Q: What does DD-PBE0 on HSE06 geometries give for a vacancy–vacancy defect pair (VO–VZn) in indium gallium zinc oxide in P2/m (Ga and Zn ordered in rows, charge +1, spin 1/2, on the O site with 2 Ga and 2 Zn at a mean 1.99 Å, about C1 symmetry, nucleus: Ga with 4 O at 1.84 to 1.96 Å, 3.84 Å from the atom with the most spin)?
A: The net spin on the atom (in its Voronoi cell) is -0.001 electrons.

Task: estimate the r2SCAN+rVV10 result for MoO2Cl2 adsorbed on a full inhibitor layer of (3-aminopropyl)triethoxysilane (bound by APTES + H* → SiC7H18NO2* + C2H6O; 1.4 per nm²) on amorphous SiO2 with 4.1 OH per nm² (1.45 nm² cell) (remark: one patch of a glass that a learned potential made; the slab has a lower form).
Answer: shortest distance from the molecule's Mo to an inhibitor's N 2.27 Å, height of the precursor's Mo above the undisturbed layer's top heavy atom 0.0 Å and net Bader charge of the adsorbed molecule -0.19 e